Al7Ge13Si4Te8(0001) (P3m1)
functional: optB86b-vdW
γ_surf: 0.12 J/m^2

Na2LiSi2B6 (P-3m1)
functional: r2SCAN+rVV10
net spin moment: 0.00 μB per atom

Ba2TaO4 (I4/mmm)
functional: r2SCAN
volume: 16.0 A^3/atom

zinc aluminum selenide Zn2Al2Se5 (C2), As-on-Se substitution
functional: r2SCAN, against HSE06's band edges
donor ionization energy ΔED from the conduction band edge: 2.62 eV
acceptor charge transition level referenced to the VBM: 1.50 eV
depth of the defect's deepest level from the nearer band edge: 1.50 eV
defect emission peak energy: 0.97 eV
defect capture barrier Eb (classical): 0.43 eV

potassium magnesium iodide K4MgI6 (R-3c)
functional: HSE06
calculated band-gap energy: 4.51 eV

copper phosphide Cu2P (Fm-3m), (111) face
functional: r2SCAN
workfunction: 4.90 eV

strontium holmium bismuth selenide Sr9Ho2Bi2Se9 (C2/m)
functional: r2SCAN
crystal density: 5.48 g cm⁻³

GaGeMgN3 (P3m1)
functional: r2SCAN
net spin moment: 0.00 μB per atom

Li4ZnTeO6 (Fdd2)
functional: HSE06
volume: 9.3 A^3/atom

intermetallic CoIn3(101) (P4_2/mnm), treated as non-magnetic
functional: r2SCAN+rVV10
γ_surf: 1.15 J/m^2

SbAsO5 (C2)
functional: r2SCAN+rVV10
conduction-band effective mass: 0.30 m_0

tantalum niobium boride Ta2NbB6 (P6/mmm)
functional: r2SCAN
shear modulus G: 211 GPa
E-modulus: 516 GPa